The (100) face of neptunium iron germanide NpFe2Ge2 (space group I4/mmm) (4.0 Å thick film) was studied in rev-vdW-DF2, where its net spin moment equals 0.21 μB per atom.

The (100) face of Br1 Eu1 H1 (space group P4/nmm) (10.1 Å thick film) was studied in HISS, where its net spin moment equals 2.33 μB per atom.